Simulation summary

r2SCAN gives an O atom (bonded to 2 In and 1 Ga; 3.42 Å from the defect) at an O vacancy holding one H (charge +1; as H on metal; the missing O was bonded to 1 In, 1 Ga and 1 Zn; nearest metals Zn at 1.8 Å, Ga at 2.2 Å, In at 2.2 Å, Ga at 3.2 Å and Zn at 3.7 Å) in a-InGaZnO$_4$ (low density, 4.75 g/cc) (remark: not checked against measurements; a learned potential made the glass; without the cell's charged background, about 0.2 eV higher per unit of positive charge; with the core hole its sign may differ) an initial-state O 1s binding-energy shift (relative to its element's mean in the defect-free film) of 0.22 eV and an initial-state O 1s binding-energy shift (relative to the same atom without the defect) of 0.01 eV.